[isotropic Eliashberg theory in r²SCAN] C3Sc2V2 [No. 12]: Tc obtained from the isotropic Eliashberg equations with the r²SCAN functional = 0.2 K
[diffusion Monte Carlo on cohesion (with LDA's fixed nodes)] Li2BaTe2 [Pnma]: DMC cohesive energy = 3.61 eV atom⁻¹
[r²SCAN] (110)-oriented CuNbZr surface [No. 129]: WF = 4.25 eV
[r²SCAN] Fe4CoSiB2 [I4/mcm]: D_calc = 7.11 g/cm3, formation energy with respect to competing phases = 82 meV/atom, energy of cohesion = 5.28 eV atom⁻¹, density of states at the Fermi level = 0.73 per eV per atom